Within LAK, tetragonal Ti2Zn5Rh in No. 139 (remark: doubtful: it includes the strain energy of another functional's geometry) is found to have an alloy formation enthalpy from the Pm-3m parent compounds TiRh3 and TiZn3 of 1.661 meV per atom.